TaYCa₂N₄ (P2/m, No. 10) by r2SCAN meta-GGA -> energy of formation -1.5 eV/atom